First-principles data

Compound  Space group  Case  Functional  Remark  Result
the gas-phase protolysis RuCl4 + N2H4 → Ru(NH2NH)Cl3 + HCl  -  -  ωB97M-V//ωB97X-D3(BJ)  this method missed its lab check on activation energies; the saddle lies below the separated products; a ground state's spin is unsure; spin-contaminated  enthalpy barrier at 298 K with respect to the free reactants on the singlet potential energy surface -68.2 kJ mol⁻¹
zinc-blende GaAs  F-43m  Ga on As's site next to S on As's site, charge -1  r2SCAN meta-GGA  such values missed their lab check; one k-point can split like atoms by about 0.3 eV  ΔEB(As 3d) relative to the perfect crystal (initial state, mean of 2 atoms 3.4 Å from the defect centre) -0.26 eV; arsenic 3d initial-state core-level shift (CLS) in binding energy with respect to the pristine crystal, for the one atom with the lower value among 2 inequivalent types 5.3 Å from the center of the defect -0.37 eV; initial-state ΔEB(As 3d) w.r.t. perfect crystal (avg. of 4 atoms at r = 5.3 Å from defect center, higher-valued of 2 site types at this r) -0.04 eV; ΔEB(As 3d) relative to the perfect crystal (initial state, mean of 2 atoms 5.4 Å from the defect centre) -0.37 eV; As 3d binding energy shift relative to defect-free bulk in the initial-state approximation (single atom 6.0 Å from the defect centre) -0.03 eV
a-HfO2/ML-MoS2  -  O atom (bonded to 3 Hf at 1.97 to 2.23 Å; 3.8 Å from the defect's centre; 4.2 Å into the amorphous HfO2 from the interface) at an O vacancy with added F (charge +1; 1.0 Å into the amorphous HfO2 from the interface) in a stack  HSE06 ΔSCF on HSE06+D3(BJ) geometries  atoms' shifts narrowly missed their lab check; one small model of the interface  O 1s core-level shift relative to the same atom in the defect-free structure 0.46 eV
breaking of the Si-O bond of Si(NH2)2(OH)-OSiH3 by HF together with HCl in water (silicon oxynitride cluster model)  -  reactants plus 3 explicit H2O, preformed etchant complex conc. 1 M, associative mechanism  ωB97M-V/C-PCM//B3LYP-D4  this method missed its lab check; in ωB97M-V/SMD it lies below a neighboring minimum, so is no barrier from that side  Gibbs free energy of the second transition state (H transfer) relative to the separated reactants at 25 °C -50.3 kJ mol⁻¹; relative Gibbs energy of TS5 (H transfer, 25 °C, separated reactants = 0) -97.2 kJ mol⁻¹; ΔG(TS6) vs. separated reactants, H transfer, T = 25 °C -84.9 kJ mol⁻¹
indium gallium zinc oxide  #160  Zr replacing Zn, ordered model, q = +2  HSE06 (partly with r2SCAN force constants) + T-matrix  not checked against measurements; the defect's scattering is probably a little low; a charged defect's resonance can depend on the cell's size; the real, disordered material conducts heat much less well  ν_res, lowest resonant scattering frequency of phonons, sharp or broad, from phase shifts 5.5 THz
RhH(CO)4 adsorbed on Rh(111) precovered with 6.0 NH per nm²  -  1.01 nm² cell  RPBE//rev-vdW-DF2  the same calculation in rev-vdW-DF2 missed its lab check on clean surfaces; a bond is so stretched that an adsorbate may be little more than its pieces; the layer rearranges into a higher form than its reference, and a lower one may exist; an adsorbed state may be short-lived; it may split as it lands  Ead (negative = bound) -0.86 eV; change in adsorption energy relative to the clean surface (positive = weaker binding) 1.14 eV
free-standing (-111) slab of monoclinic (P21/c) Hf0.5Zr0.5O2 with 6 cation layers  -  Hf and Zr in alternate planes, with 2 H2O taken up on each face, doped with 1 Sr for Hf and 1 O vacancy per 44 Å² cell, dopants in the outermost cation layer at the face with the higher vacuum level before doping  LDA on r2SCAN+rVV10 geometries  the same calculation in r2SCAN+rVV10 missed its lab check  segregation energy relative to the film centre, negative if favourable -2.099 eV per Sr
wurtzite gallium(III) nitride  #186  defect pair of P replacing N and F replacing N, charge +1, spin 1/2, about C1 symmetry, nucleus: Ga with 2 N at 1.92 Å and 1 P at 2.23 Å, with the most spin  PBEsol on HSE06 geometries  this charge is never the stable one; the isotropic part lacks core polarization  ⁶⁹Ga isotropic hyperfine coupling 1146 MHz; axial hyperfine coupling constant b of ⁶⁹Ga (with A∥ = a + 2b) 74.0 MHz
reaction SiHCl3* → SiCl3* + H* on Si-terminated tetragonal MoSi2(112) precovered with 3.6 (Cp) per nm²  -  surface cell area 1.65 nm²  harmonic transition-state theory on optB88-vdW//rev-vdW-DF2  the same calculation in rev-vdW-DF2 missed its lab check on clean surfaces' barriers; the barrier may be too high, as the path starts above the reactants' lowest state; the layer rearranges into a higher form than its reference, and a lower one may exist; the search may have missed a lower arrangement of the layer; the barrier may be too low, as DFT didn't follow the whole path; may be too fast, as any rise to the separated fragments isn't counted  log10(kf/s⁻¹) at 200 °C -4.7; log10(kf/s⁻¹) at 300 °C -1.7; log10(kf/s⁻¹) at 400 °C 0.4; base-10 logarithm of the reaction probability per incident gas molecule at 300 °C, if not blocked by the layer -13.8
α-quartz SiO2(0001) with 9.7 geminal silanols per nm²  -  band of the Si-O stretch of OH bonded to Si (mixed with the bend of OH bonded to Si; motion of the slab's own bonds; the lower in wavenumber of 2 such; one mode per cell) at the reacting site after the step O-H* + HfCl4 → O-HfCl3* + HCl, cell area 1.4 nm²  rev-vdW-DF2  the product may have lower forms  avg. bond length (stretching bonds) 1.651 Å
homogeneous gas-phase protolytic reaction between WO2(NH2)Cl and NH3 producing WO2(NH2)2 and HCl  -  -  ωB97M-V//ωB97X-D3(BJ)  this method missed its lab check on transition metals' reaction enthalpies  enthalpy of reaction at 298 K 50.1 kJ mol⁻¹; reaction Gibbs free energy (T = 100 °C, p = 1 bar) 52.5 kJ mol⁻¹; reaction Gibbs free energy (T = 200 °C, p = 1 bar) 52.8 kJ mol⁻¹; reaction Gibbs free energy (T = 300 °C, p = 1 bar) 52.9 kJ mol⁻¹; reaction Gibbs free energy (T = 400 °C, p = 1 bar) 52.8 kJ mol⁻¹
a-In-Zn-O (cation ratio In:Zn = 5:1)  -  O atom (bonded to 3 In; to 4 In without the defect; 3.65 Å from the defect) at interstitial H (charge -1; as a hydroxyl; nearest metals In at 2.7 Å, In at 2.7 Å, In at 2.9 Å, In at 3.3 Å and In at 3.3 Å)  r2SCAN meta-GGA  not checked against measurements; a learned potential made the glass; metals trap two of the electrons, and in HSE06 such forms are almost never as stable as charge +1; includes a lasting rearrangement of the glass; without the cell's charged background, about 0.2 eV higher per unit of positive charge; with the core hole its sign may differ  initial-state contribution to the O 1s binding energy shift from the average over O atoms in the defect-free film -0.43 eV; O 1s binding energy shift without final-state effects, relative to the same atom in the absence of the defect -0.28 eV
rutile (titania)  -  Os replacing Ti, net magnetization 1 μB (q = +3), 2 μB (q = +2)  HISS  depends on the cell's size  generalized coordinate change ΔQ, charge states +3/+2 1.65 amu^½ Å; largest atom displacement on changing charge state, +3/+2 0.08 Å
alpha-aluminum oxide  -  Zr replacing Al, uncharged, spin moment 1 μB per defect, 1e20 defects per cm³  HSE06 (partly with r2SCAN force constants) + T-matrix and Boltzmann transport  the same calculation in r2SCAN missed its lab check; leaves out scattering by the defect's spin or reorientation  mean phonon scattering rate at 2 THz due solely to defect-induced IFC changes 1.4 ns⁻¹; mean phonon scattering rate at 3 THz due solely to defect-induced IFC changes 8.3 ns⁻¹; mean phonon scattering rate at 4 THz due solely to defect-induced IFC changes 32 ns⁻¹; mean phonon scattering rate at 6 THz due solely to defect-induced IFC changes 170 ns⁻¹; mean phonon scattering rate at 8 THz due solely to defect-induced IFC changes 140 ns⁻¹; mean phonon scattering rate at 12 THz due solely to defect-induced IFC changes 140 ns⁻¹
4H-silicon carbide  -  defect pair of a N interstitial and P replacing Si, 4H polytype, charge +1, C1 symmetry, local vibrational mode: the 4th highest of 4, in a phonon gap  r2SCAN meta-GGA  its lab check passed, but had no case like this  ν_harm 673 cm^-1; localised-mode wavenumber in the harmonic approximation for ¹⁵N rather than ¹⁴N on the defect's N site 670 cm^-1
luzonite Ga3AlAs4  -  Ta interstitial, alloy with ordered site occupancies  r2SCAN with HSE06 band edges  a lower state may be missing  most positive thermodynamically stable charge state 2 e
oxidative addition reaction Ru(CH2CHCHCH2)(CO)2 + SiH2Cl2 → Ru(CH2CHCHCH2)(SiH2Cl)Cl(CO)2 in the gas phase  -  -  r2SCAN-D4//ωB97X-D3(BJ)  the same calculation in ωB97M-V missed its lab check on transition metals' reaction enthalpies  enthalpy of reaction at 298 K -54.6 kJ mol⁻¹
the reaction Mo((CH3)3CN)2(N(CH3)2)2* → Mo((CH3)3CN)2(CH3NCH2)(N(CH3)2)* + H* on Mo(321) precovered with 9.0 NH per nm²  -  1.67 nm² cell  rev-vdW-DF2  this method missed its lab check on clean surfaces' barriers; the layer rearranges into a higher form than its reference, and a lower one may exist; the search may have missed a lower arrangement of the layer; the clean surface's value is doubtful  ΔΔE_TS (covered − clean, each vs. gas phase) 2.82 eV
β-Ga2O3  C2/m  Fe on Ga's site next to Si on Ga's site, charge +1, spin 5/2, on the Ga site with 4 O at a mean 1.84 Å and the Ga site with 6 O at a mean 2.00 Å, about Cs symmetry, nucleus: Ga with 4 O at 1.83 to 1.86 Å, 3.28 Å from the atom with the most spin, mean of 2 alike  DD-PBE0 on HSE06 geometries  -  ⁶⁹Ga quadrupole coupling constant 13.4 MHz; net spin within the atom's Voronoi cell 0.005 electrons
clean germanium (100) surface with p(2×2) dimer buckling  -  band of the C-C stretch of CH3 bonded to C (mixed with the N-C stretch of CH3 bonded to N; the 2nd highest in wavenumber of 3 such; 2 modes per cell) at the reacting site after the step Hf(NEtMe)4 → Hf(NEtMe)3* + NEtMe*, cell area 1.3 nm²  DFT (PBEsol)  not checked against measurements; another conformer than in r2SCAN+rVV10; the product may have lower forms; rough, from few k-points  infrared band strength per cell, summed over the two in-plane axes 9.2 km/mol
Zr(NEtMe)4 adsorbed on bare InP(110)  -  undissociated, 0.51 molecules/nm²  RPBE-D3//r2SCAN+rVV10  the same calculation in r2SCAN+rVV10 missed its lab check  energy of adsorption, negative when adsorption is favorable -1.50 eV
rearranged clean β-Si3N4(0001) + 6.0 adsorbed HF per nm²  -  1.50 nm² surface cell  r2SCAN+rVV10  a rebuilt layer, which a real surface needn't reach; from a provisional projection  initial-state average ICOHP of the back bonds to Si left unbroken, for surface N that gains 1 added H neighbours -8.06 eV; avg. ICOHP (N–Si back bonds, intact), after modification, surface N bound to 1 added H -8.65 eV
Al4Sb3As  #215  B interstitial, alloy with ordered site occupancies  HSE06 hybrid DFT  a lower state may be missing; this method missed its lab check  most positive thermodynamically stable charge state 1 e; minimum stable charge state -1 e
amorphous SiOCN with 11 at.% H (Si40O40N18C10H14 model)  -  reaction Si-O + HCl → Si-Cl + H-O of one molecule with one Si-O bond, at a representative 1.66 Å Si–O bond, attacked Si coordinated by 2 O, 1 N and 1 C, leaving O by 2 Si, Si–O–Si angle 120°  r2SCAN+rVV10  this method missed its lab check on reaction energies; the glass is a bond-switching model  reaction free energy ΔG (T = 25 °C, p = 1 bar for each gas) 2.59 eV; reaction free energy ΔG (T = 400 °C, p = 1 bar for each gas) 3.15 eV; reaction free energy ΔG (T = 900 °C, p = 1 bar for each gas) 3.87 eV
N_O-H complex near the a-Al2O3/a-In3GaZn2O8 interface  -  d_int = 2.4 Å (in a-In3GaZn2O8, from interface #1)  HISS  one site in one model; a metastable level in HSE06; includes a wider rearrangement of the stack; the same calculation in HSE06 missed its lab check  Fermi level above the amorphous In3GaZn2O8 VBM at which charge states +3 and +2 have equal formation energy 1.85 eV
one excess Nb atom in hydrogenated a-SiCN at 39 at.% H  -  defect charge 0, energetically preferred site of each cell, arithmetic mean over cells  r2SCAN meta-GGA  not checked against measurements; the glass is a bond-switching model  solution energy with bulk niobium as the reference state 2.00 eV; E_sol vs. isolated Nb atom -4.42 eV
HZO  #7  defect pair of Sc replacing Hf and La replacing Zr, polar orthorhombic phase, Hf and Zr in alternate (001) planes, charge -1, spin 1/2, about C1 symmetry, nucleus: Hf with 7 O at 2.03 to 2.26 Å, 3.98 Å from the atom with the most spin  HSE06 hybrid DFT  this charge is never the stable one; the isotropic part lacks core polarization  isotropic hyperfine coupling constant of ¹⁷⁷Hf 14.5 MHz; dipolar ¹⁷⁷Hf hyperfine coupling constant T (A∥ = a_iso + 2T) 4.20 MHz
H interstitial in amorphous In-Ga-Zn-O (In:Ga:Zn = 5:1:6)  -  mean across samples  DD-PBE0 + transition-state theory with r2SCAN prefactors  a learned potential made the glass; the activation energy is too high, to judge by measurements  log₁₀ D_eff (cm² s⁻¹) at 100 °C, accounting for trapping in charge state -1, with the Fermi level at the conduction-band minimum -15.5
SiF4 on the clean bixbyite In2O3(111) surface  -  undissociated, 0.56 molecules/nm²  r2SCAN+rVV10  at best metastable, as a reacted form is lower in r2SCAN+rVV10  net atoms-in-molecules (Bader) charge on the adsorbate -0.05 e; VL shift upon adsorption 0.60 eV
a-In-W-O (In:W = 5:1) containing an H_i defect  -  165-atom cell, configuration 5  HSE06 hybrid DFT  a learned potential made the glass; the activation energy is too high, to judge by measurements on In-Ga-Zn oxides  macroscopic migration barrier, highest saddle on the easiest long-range path minus deepest-site energy, q = +1 1.09 eV
a shorted capacitor of polar (Pca21) Hf0.5Zr0.5O2 (111) between Rh(111) electrodes  -  6 cation planes thick, ordered alloy, fcc Rh strained to fit the film, abrupt single-domain model, polarization counted from cubic fluorite, with 1/2 F added for each outermost cation at its top interface, at the bottom electrode  PBEsol on r2SCAN+rVV10 geometries  the same calculation in r2SCAN+rVV10 missed its lab check; rough, as the potential in the film isn't linear; includes any change in the interface's bonding  change in electron Schottky barrier height on polarization reversal (P away from minus toward the electrode) 0.03 eV
aqueous Si–H oxidation of SiH3-H with ClO⁻ as the oxidizing agent  -  1 M etchant, +3 explicit H2O, multi-step oxidation  ωB97M-V/SMD//B3LYP-D4  this method missed its lab check; no saddle was found, so a constrained structure stands in for it  electronic energy ΔE of the first TS (formation of the silicon-oxygen bond) with the isolated reactants as zero 6.4 kJ mol⁻¹